Simulation summary

Q: What does HSE give for orthorhombic HfIrPtNi (Pmmm)?
A: The spin polarization near the Fermi level is -47.05 %, the largest on-site spin moment is 0.888 Bohr magnetons, the isotropic Poisson ratio (VRH) is 0.278, the longitudinal wave velocity of the polycrystalline aggregate is 4.662 km s⁻¹, the polycrystalline transverse sound velocity is 2.584 km s⁻¹ and the θ$_D$^el is 347.7 K.